| Crystal | Symmetry | Case | Method | Remark | Result |
|---|---|---|---|---|---|
| rhombohedral Sc<sub>3</sub>InN<sub>4</sub> | R-3m | (11-20) facet, 4.8 Å film | WC | doubtful: it includes the strain energy of another functional's geometry | surface energy 2.86 J/m2 |
| cubic Mg<sub>2</sub>OsH<sub>6</sub> | Fm-3m | - | PBEsol | - | volume 8.0 Å³/atom |
| tetragonal SnSiO<sub>4</sub> | P-42<sub>1</sub>m | (1 0 0) facet, 4.5 Å film | PBE | - | ionization energy 7.92 eV |
| monoclinic HfTiO<sub>4</sub> (hafnium titanate) | P2<sub>1</sub>/m | (0 1 0) facet, 3.8 Å film | PBEsol+U | - | ionization energy 7.61 eV |
| alpha-scandium | - | (10-11) facet, 5.0 Å film | r²SCAN | - | mean distance to the nearest neighbour 3.056 Å; distance between the film's outermost nuclei 2.679 Å; shortest distance between two atoms 3.007 Å |
| monoclinic Ga<sub>2</sub>AlSb<sub>3</sub> | Cm | - | HSE06@PBE | - | computed widest gap near the Fermi level 1.199 eV; computed gap between filled and empty levels 1.199 eV |
| orthorhombic AlNbO<sub>4</sub> (aluminium niobate) | Pnc2 | neutral missing niobium atom, 48-atom cell | r²SCAN | - | net spin moment of the cell 5 μB; largest spin moment on one atom 1.030 μB |
| rhombohedral Cd<sub>2</sub>Al<sub>4</sub>Se<sub>7</sub>S | R3m | - | LDA | - | energy of formation -0.82 eV/atom |